First-principles data

Task: estimate the B3LYP-D4/C-PCM with no outer waters result for the aqueous species Ga(C2H3O3)(H2O)4²⁺ (octahedral, singlet, ligand bound by 1 alcohol OH and 1 carboxyl O, protonated at coordinated alcohol O; ligand, in any protonation state: glycolate).
Answer: bond length r(O-H) at the H bearing the most positive charge 0.975 Å, ZPVE 415.5 kJ/mol and CN_Ga 6

Task: estimate the CCSD(T)//ωB97X-D3(BJ) result for the gas-phase dissociative electron attachment e⁻ + WCl(NH2) → W(NH2)⁻ + Cl (remark: not checked against measurements; a ground state's spin is unsure).
Answer: thermodynamic energy threshold E_thr at 0 K 3.92 eV

Task: estimate the r2SCAN+rVV10 with PBEsol's Born charges and ε∞ result for rutile TiO2 with 1 Mg for Ti and 1 O vacancy in 8 formula units (lowest arrangement found, (110) film clamped to the lattice of SnO2, space group P1, the ideal rutile cell's axes a ≤ b, single domain at 0 K and fixed strain) (remark: this method missed its lab check; for one orientation of the dopants; the cell is polar, so this may be a frozen ferroelectric's response; undoped rutile TiO2 comes out much too soft).
Answer: ΔD/(ε0 ΔE) normal to the film between E = ±1 MV/cm 32.7, electric-field-induced polarisation at 1 MV/cm along the stiffer of the two film-normal directions 2.80 μC cm⁻² and out-of-plane energy storage density at 1 MV/cm (stiffer polarity) 1.39 J/cm³

Task: estimate the optB88-vdW//rev-vdW-DF2 result for the reaction Ni(tmeda)Cl2* → NiCl2* + tmeda* on Si-terminated NiSi2(111) (tmeda: tetramethylethylenediamine) (remark: the same calculation in rev-vdW-DF2 missed its lab check; the path may rise further; a lower path, on which other bonds change too, may exist; it probably has a faster way to split; only an estimate, as no saddle converged).
Answer: activation energy (Ea) relative to the adsorbed reactant state 0.73 eV and TS energy vs. gas-phase reactant -1.02 eV